{"formula": "LaYIr2Ga2", "sg": "P-3m1", "xc": "DFT (r2SCAN)", "imaginary part of the interband dielectric function at 3 eV": 13, "imaginary part of the interband dielectric function at 5 eV": 5.8}
{"formula": "HfTa5B4", "sg": "P4/m", "xc": "DFT (r2SCAN)", "imaginary part of the interband dielectric function at 3 eV": 16, "imaginary part of the interband dielectric function at 5 eV": 12}
{"formula": "cubic Mg2IrAu", "sg": "Fm-3m, #225", "xc": "DFT (r2SCAN)", "imaginary part of the interband dielectric function at 3 eV": 9.6, "imaginary part of the interband dielectric function at 5 eV": 3.7}
{"formula": "Sc2Mg3Pd4", "sg": "P-3m1", "xc": "DFT (r2SCAN)", "imaginary part of the interband dielectric function at 0.5 eV": 92, "imaginary part of the interband dielectric function at 0.75 eV": 44, "imaginary part of the interband dielectric function at 1 eV": 20, "imaginary part of the interband dielectric function at 1.25 eV": 14, "imaginary part of the interband dielectric function at 1.5 eV": 8.9, "imaginary part of the interband dielectric function at 2 eV": 7.9}